Computed values

Formula; System; Theory; Remark; Result
amorphous SiO2 with 4.1 OH per nm²; "C atom (in a molecule with no bond to the surface; bonded to 2 H, N and C; one of 4 alike) of intact adsorbed SiH2(NEt2)2, coverage 0.69 per nm²"; HSE06 ΔSCF on r2SCAN+rVV10 geometries; "not checked against measurements; one small patch, and a learned potential made the glass; the surface is metastable, as it has a lower form"; core-level C 1s binding-energy shift (relative to C bonded to 2 H, N and C in gaseous SiH2(NEt2)2) -0.18 eV
amorphous InGaZnO4 of low density (5.53 g/cm³); "H atom (neighbours Ga at 1.58 Å (which has 3 O), In at 2.13 Å (4 O); nearest O at 2.59 and 2.79 Å) at an O vacancy holding one H (charge 0; as H on metal; the missing O was bonded to 1 In and 2 Ga; nearest metals Ga at 1.7 Å, In at 2.3 Å, Ga at 2.5 Å, Ga at 3.5 Å and Zn at 3.6 Å)"; r²SCAN; "not checked against measurements; a learned potential made the glass; it may ionize in a larger cell; this form is never the stable one in HSE06"; "isotropic ¹H hyperfine coupling 55.2 MHz; principal ¹H hyperfine value (smallest in size) 51.8 MHz; principal ¹H hyperfine value (middle in size) 53.0 MHz; principal ¹H hyperfine value (largest in size) 60.7 MHz"